First-principles data

rhombohedral LaAlO3 (space group R-3c), Hf on Al's site next to a vacancy of O, in its lowest form at each charge
functional: r²SCAN
remark: rough, as the host's stress is far from linear; not checked against measurements
shift per unit pressure of the (0/-1) defect level measured from the valence band edge, E$_{T}$ − E$_{V}$: 5 meV/GPa
pressure dependence of the (0/-1) level depth below E$_{C}$, d(E$_{C}$ − E$_{T}$)/dP: -11 meV/GPa